When Sr8O7(O2) (P4/mmm) is calculated with r2SCAN, the B0 is 90 GPa. When the (100) surface of Pb2UO5 (P2/c) (against: water) is calculated with HSE06, as a correction to r2SCAN+rVV10, the ionisation potential at the HSE06 level is 5.88 eV and the depth of the HSE06 conduction band minimum below the vacuum level is 2.83 eV. When Sc7In3S12 (Cm) is calculated with r2SCAN+rVV10, the density is 3.48 g cm⁻³, the E_hull (compound itself excluded from the hull) is 36 meV/atom and the cohesive energy is 5.20 eV atom⁻¹. We ran r2SCAN on BaLaLuReSiO3 (P4/nmm) and found that its mean atomic volume is 18 Å^3/atom.